DFT results

## hydroxylated monoclinic HfO2(001), with 7.6 bridging OH per nm², surface Hf atom (bonded to 7 O; 1.4 Å below the adsorbate-free surface's top heavy atom) beside reacted XeF2 (split into Xe (with no bond to the surface) and 2 × F (on Hf)), coverage 0.95 per nm²
HSE06 ΔSCF on r2SCAN+rVV10 geometries results
remark: its lab check passed, but had no case like this; other products may be lower; less sure for a transition metal in a compound
Hf 4f7/2 relative binding energy (substrate line set to zero): -0.27 eV